First-principles data

Fm-3m Co(111) on P-4m2 HgCdTe2(100) [zincblende (110)]; r2SCAN+rVV10; minimum interfacial distance: 2.48 Å; interfacial dipole energy: 0.76 eV
face-centered cubic palladium(111) grown on hexagonal perovskite Ba5Nb4O15(0001); r2SCAN+rVV10 (remark: this method failed a lab check: work of separation); work of separation per unit area: 0.76 J/m^2
cubic HfRu(110) grown on rhombohedral bismuth ferrite (11-20); r2SCAN+rVV10 (remark: this method failed a lab check: work of separation); work of separation per unit area: 3.85 J/m^2
cubic carbon(100) grown on cubic iridium(100), which rearranged; r2SCAN+rVV10 (remark: this method missed its lab check); bulk static εr of the film material along the surface normal: 5.79; ion-clamped dielectric constant of the film's bulk crystal perpendicular to the film plane: 5.79
tantalum(110)/ditantalum silicide (101) (CuAl2 structure) interface; r2SCAN+rVV10; interface separation energy: 4.70 J/m^2; work of adhesion (limited to the metal's work of cohesion): 4.70 J/m^2; wetting angle: 50 deg; interlayer distance at the interface: 1.99 Å
NbAu2/α-Ga2O3(11-20); r2SCAN meta-GGA; interfacial energy γ: -1.09 J/m^2
CdSi3 on amorphous Al2O3; r2SCAN meta-GGA (remark: a learned potential made the glass; this method failed a lab check: effective work function on HfO₂); effective work function (EWF): 4.070 eV
film of cubic YPt3(110) on monoclinic InGa3N4(010) [wurtzite (11-20)]; r2SCAN+rVV10 with HSE06 band edges (remark: this method failed a lab check: a barrier's change between two metals on one substrate); φBn: 0.64 eV; φBp: 1.55 eV
film of cubic scandium trialuminide (100) on tetragonal iron trigallide (001); r2SCAN+rVV10 with HSE06 band edges (remark: this method failed a lab check: a barrier's change between two metals on one substrate); φBn: 0.57 eV; φBp: 0.35 eV
Pnma Ni2Si(100) on I41/a SrZnF4(112); r2SCAN+rVV10 (remark: this method failed a lab check: work of separation); work of separation per unit area: 1.10 J/m^2
ruthenium aluminide (110)/single-layer platinum diselenide junction; r2SCAN+rVV10 (remark: the sheet didn't stay whole); unrelaxed interfacial cleavage energy: 1.813 J/m^2; equilibrium interlayer distance deq: 2.302 Å; WF of the contact: 4.837 eV; vacuum-level shift ΔE_vac upon sheet adsorption: 0.195 eV
interface of In0.0625Al0.75Ga0.1875N with gallium nitride, strained to GaN (0001); HSE06+SOC; conduction band step from In0.0625Al0.75Ga0.1875N to GaN: -0.698 eV; computed band gap Eg of In0.0625Al0.75Ga0.1875N: 4.361 eV; computed band gap Eg of GaN: 3.223 eV
B1 magnesium oxide (100) grown on cubic KHgF3(100); r2SCAN+rVV10; work of separation per unit area: 0.91 J/m^2; minimum interfacial distance: 2.12 Å; interfacial dipole energy: 0.45 eV
nickel monoaluminide (110)/magnesium oxide (110) (rock salt structure) interface; r2SCAN+rVV10; interlayer distance at the interface: 2.12 Å
single-layer tungsten diselenide channel with a Hf0.8Si0.2O2 dielectric; dielectric-dependent PBE0 (remark: a learned potential made the glass; this method failed its lab check); computed Eg,ins: 6.599 eV
lanthanum monosulfide/aluminum nitride (0001); r2SCAN with HSE06 band edges (remark: this method failed its lab check); φBn: 0.55 eV; φBp: 5.06 eV
interface of Ge0.875Sn0.125 with Zn0.8125Cd0.1875Se, strained to ZnSe0.8125Te0.1875 (110); HSE06+SOC; valence band step from Zn0.8125Cd0.1875Se to Ge0.875Sn0.125: 1.674 eV; computed band gap Eg of Ge0.875Sn0.125: 0.306 eV; computed band gap Eg of Zn0.8125Cd0.1875Se: 2.069 eV
scheelite zirconium germanate (001) grown on scheelite hafnium germanate (001); r2SCAN+rVV10; work of separation per unit area: 2.83 J/m^2; minimum interfacial distance: 2.25 Å; interfacial dipole energy: -0.18 eV
YAu/O-terminated diamond(001); r2SCAN with HSE06 band edges (remark: this method failed its lab check); φBn: 4.47 eV; φBp: 0.82 eV
Fd-3m TiW(111) [bcc (111)] on R-3m GeSb2Te4(0001); r2SCAN+rVV10 (remark: this method failed a lab check: work of separation); work of separation per unit area: 1.93 J/m^2
Pm-3m AuZn(110) on I-42d AgGaTe2(110); r2SCAN+rVV10; minimum interfacial distance: 2.52 Å; interfacial dipole energy: 0.29 eV
largely disordered CdV in contact with hafnium oxide, interfacial oxygen 2 nm⁻²; r2SCAN meta-GGA (remark: a learned potential made the glass; this method failed its lab check); effective work function (EWF): 3.981 eV
tungsten(110)/ruthenium diboride (110) (ruthenium diboride structure) interface; r2SCAN+rVV10 (remark: this method failed its lab check); interface separation energy: 5.36 J/m^2; work of adhesion (limited to the metal's work of cohesion): 5.36 J/m^2; wetting angle: 68 deg
rhodium/diamond(111); r2SCAN meta-GGA; interfacial energy γ: 3.33 J/m^2